DFT results

According to PBEsol ΔSCF on r2SCAN+rVV10 geometries, a surface Ge atom (bonded to O, Ge and 2 Si; 2.8 Å below the adsorbate-free surface's top heavy atom) beside reacted F2 (split into 2 × F (on Si)) on dimerized (100) face of Si0.5Ge0.5, each dimer carrying OH on its silicon atom and H on its germanium atom, with the OH groups zigzagging from side to side along the row (coverage 0.82 × 10¹⁴ cm⁻²) (remark: one random arrangement of the alloy; a 3p hole stands in for the 3d one; other products may be lower) has a core-level Ge 3d5/2 binding energy (from the vacuum level of the adsorbate-free surface, calibrated to one measured line) of 34.07 eV and a core-level Ge 3d5/2 binding-energy shift (relative to the substrate's own line) of 0.70 eV.